LAK on r2SCAN geometries predicts that an O atom (bonded to 1 In and 3 Zn; 3.50 Å from the defect) at interstitial H (charge +1; as a hydroxyl; nearest metals Zn at 2.4 Å, Zn at 2.4 Å, In at 2.5 Å, Ga at 2.6 Å and Ga at 2.9 Å) in amorphous InGaZnO4 (cooled at 3 K/ps) (remark: such values missed their lab check; a learned potential made the glass; includes a lasting rearrangement of the glass; the sign means little, as η is near 1) has a ¹⁷O C_Q of -1.96 MHz.